We ran DFT (r2SCAN) on InP in F4̄3m (sheared along [112̄] on the (111) plane with hydrostatic pressure held at 4 GPa, remaining stresses relaxed, stress and strain referenced to the hydrostatically compressed crystal) and found that its separation of the indium–phosphorus neighbours most extended by the load when sheared to 17.5% strain is 2.534 Å, its separation of the indium–phosphorus neighbours most extended by the load when sheared to 21% strain is 2.539 Å, its separation of the indium–phosphorus neighbours most extended by the load when sheared to 24.5% strain is 2.544 Å, its separation of the indium–phosphorus neighbours most extended by the load when sheared to 28% strain is 2.550 Å, its separation of the indium–phosphorus neighbours most extended by the load when sheared to 31.5% strain is 2.557 Å and its separation of the indium–phosphorus neighbours most extended by the load when sheared to 35% strain is 2.563 Å.